{"compound": "cubic double perovskite Sr2GaSbO6", "system": "+2% (110) biaxial strain", "method": "PW91", "remark": "doubtful", "hole effective mass m_h* harmonically averaged over directions [m0]": 0.996}